1. a-InGaZnO (In:Ga:Zn = 2:1:1), O atom (bonded to 1 In and 2 Ga; 3.72 Å from the defect) at interstitial H (charge -1; as H on metal; nearest metals Zn at 1.7 Å, Zn at 1.8 Å, In at 2.1 Å, In at 3.1 Å and In at 3.3 Å): HSE06 on r2SCAN geometries (remark: such values missed their lab check; a learned potential made the glass; usually not the lowest form at this charge) C_Q(¹⁷O) 4.46 MHz
2. Rh(111) at a terrace loading of 1.0 Br/nm², etch step *RhBr + *Br → RhBr2(g) (the Rh is an adatom, and takes Br from the terrace), 0.99 nm² cell: r2SCAN+rVV10 (remark: r2SCAN+rVV10's magnetism here may be an artefact; the saddle may be that of another motion) zero-point vibrational energy correction to the activation barrier -0.01 eV
3. perovskite-phase SrHfO3, (001) film at -2% biaxial strain, space group P21/m, pseudocubic axes a ≤ b, single domain at 0 K and fixed strain: DFT (PBEsol) (remark: not checked against measurements) minimum eigenvalue of the total (electronic + ionic) dielectric tensor 22.9, middle eigenvalue of the static dielectric tensor 25.5, static dielectric constant εs (largest principal component) 36.4
4. the reaction cyclo[CH2CH2CH2CHCH]* → cyclo[CH2CH2CHCHCH]* + H* on Ni(111): harmonic transition-state theory on r2SCAN+rVV10//rev-vdW-DF2 (remark: the same calculation in rev-vdW-DF2 missed its lab check on barriers) log10 of the forward rate constant in s⁻¹ at 200 °C 9.5, log10 of the forward rate constant in s⁻¹ at 300 °C 10.1, log10 of the forward rate constant in s⁻¹ at 400 °C 10.6, 300 °C reverse rate constant per site at unit coverages, log10(k/s⁻¹) 8.1, log10 of the fraction of gas-phase collisions with the surface that lead to reaction at 300 °C 0.0
5. breaking of the Si-O bond in a cluster model of SiO2, SiF3-OSi(OH)3, by HF with H3O⁺ participation in the aqueous phase, 3 further explicit waters, etchant at 1 mol/L, its parts already together, associative path: DLPNO-CCSD(T)/CBS//B3LYP-D4 plus ωB97M-V/SMD solvation (remark: this method missed its lab check) Gibbs free energy change for forming the third intermediate (adduct) from the isolated reactants at 25 °C 29.8 kJ mol⁻¹, relative Gibbs energy of TS4 (Si-O bond breaking, 25 °C, separated reactants set to zero) 43.6 kJ mol⁻¹, Gibbs free energy of the product complex relative to the separated reactants at 25 °C 34.1 kJ mol⁻¹
6. H-transfer step from adsorbed CH3O to the Co(0001) surface, CH3O* → HCHO* + H*: optB88-vdW//rev-vdW-DF2 (remark: not checked against measurements) ΔE_rxn (species adsorbed separately) 0.48 eV
7. alpha-stannous oxide, Hf substituting for Sn: DD-RSH-CAM (remark: a charge may not be stable; a further charge may be stable; this method missed its lab check) upper limit of the stable charge-state range 1 e
8. aqueous Si-O scission with H2F3⁻ as the etching species (Si(OH)2F-OSi(OH)3 cluster for SiO2), 3 further explicit waters, etchant at 1 mol/L, an alternative to the lowest path found, associative path: LC-ωPBE-D3(BJ)/SMD//B3LYP-D4 (remark: this method missed its lab check) free energy of activation ΔG_act (25 °C, max. rise from reactants or any prior minimum) 33.2 kJ mol⁻¹